Calculated properties

r²SCAN gives YCa2SbO6 (space group P21/c) an energy of formation of -2.94 eV per atom. r²SCAN predicts that the Cu3PdMg2(20-25) surface (space group R-3m) has a work function of 3.81 eV. r²SCAN gives the anti-bixbyite zinc nitride(110) surface a surface energy of 1.12 J/m². r²SCAN gives Co5Fe (space group P-3m1) (remark: 62% if the elements aren't told apart) a share of the equilibrium shape on its main form of face of 32 %. r²SCAN+U gives NaMnFe2P3O12 (space group C2/c) a calculated least direct gap of 1.64 eV. r²SCAN gives Sr2LiGe2 (space group P4/mbm) (remark: the magnetic order is undecided) a largest atomic moment of 0.05 μB, a magnetisation of 0.02 T and a size of the spin polarisation at Fermi level of 33 %. the study of doping limits (r²SCAN, against HSE06's band edges) gives SrZnO2 (space group Pnma) a n-type doping limit below the conduction-band bottom of 0.13 eV and a p-type doping limit above the valence-band top of 0.34 eV. r²SCAN gives NiK2As2 (space group Cmcm) a density of 3.62 g/cm³, an energy above competing phases of -26 meV/atom and a cohesive energy of 2.95 eV/atom. r²SCAN+rVV10 gives Pd5Te7 (space group C2/m) a volume of 23.8 Å³ per atom. HSE06 gives MnAu3I6O18 (space group P-1) a calculated least direct gap of 1.50 eV. LDA predicts that the Nb3TiC4(201) surface (space group Cmmm) has a surface energy of 1.92 J/m². r²SCAN predicts that Mg6Ba2Si3 (space group C2/m) has a bulk modulus of 33 GPa. r²SCANh gives In16Sc15LaO48 (space group R3) a calculated band gap with spin-orbit coupling of 4.54 eV, a density of 5.79 g/cm³ and an energy above competing phases of 51 meV/atom. r²SCAN gives Pt4YCa3 (space group I4/mmm) a volume of 20.9 Å³ per atom. r²SCAN predicts that the neutral O vacancy in RuTiSr2O6 (space group C2/m) has a change of the net moment by a vacancy of 0.00 μB. r²SCAN+rVV10 gives In3YS6 (space group P21/m) a shear modulus of 32 GPa and a Young's modulus of 85 GPa. HSEsol predicts that PdCs2I6 (space group I4/mmm) has an energy of formation of -0.91 eV per atom. r²SCAN gives TaW7 (space group P4/mmm) a volume of 16.1 Å³ per atom. r²SCAN gives Ho5BTe4 (space group C2/m) (remark: 4f moments left out) a net moment of 0.00 μB per atom. r²SCAN+rVV10 gives Bi2Ba3Se6 (space group C2/m) an energy of formation of -1.47 eV per atom. HSE06 predicts that Zn2CaAs2 (space group P-3m1) has a calculated least direct gap of 1.32 eV and a calculated band gap with spin-orbit coupling of 1.19 eV. r²SCAN gives MnNi3Ga (space group Cmmm) a net moment of 0.00 μB per atom. r²SCAN+rVV10 gives HgCu2GeSe3S (space group Cm) a density of 6.31 g/cm³, an energy above competing phases of 11 meV/atom and a cohesive energy of 3.34 eV/atom. r²SCAN predicts that Mg2Co3Si (space group R-3m) has a mean energy of a set of vacancies of 1.82 eV. a calculation of effective masses (r²SCAN on HSE06's structure, without spin-orbit coupling) gives AlLa3CaS7 (space group P63) a distance from the electrons' edge to the other spin's of 0.00 eV, an electrons' distance to the next band at their edge of 0.22 eV, a holes' least distance to the next band, among the states near their edge of 0.00 eV, a hole mass in the lightest direction of 1.05 mₑ, a hole mass in the heaviest direction of 1.09 mₑ and a distance from the holes' edge to the other spin's of 0.00 eV. r²SCAN predicts that Rh12Ca2Ge7 (space group P-6) has a density of 9.24 g/cm³, an energy above competing phases of -4 meV/atom, a cohesive energy of 5.27 eV/atom and a states at Fermi level of 0.47 per eV per atom. HSE06 gives Sr4NaB3N6 (space group Im-3m) a calculated band gap of 3.11 eV. r²SCAN+rVV10 gives the ordered ZnSnSb0.5As1.5(101) surface (space group C2) a surface energy of 0.78 J/m². r²SCAN predicts that the ZnErAsO(102) surface (space group P4/nmm) has an adsorption energy of whole H2 in r2SCAN of -0.13 eV. r²SCAN+rVV10 gives BePr2Sb4 (space group P-4m2) a bulk modulus of 68 GPa. r²SCAN predicts that a (010)-oriented surface of samarium selenite (Sm2(SeO3)3) (space group P-1) has a surface energy of 0.45 J/m². r²SCAN gives ZrHfAs (space group Pnma) an energy of formation of -0.97 eV per atom.